First-principles data

Within r2SCAN+rVV10, GeAsSe in C2/m (at 600 K) is found to have a median free path (heat carriers) of 14 nm, a median speed (heat carriers) of 2.0 km/s and a median lifetime (heat carriers) of 7.1 ps.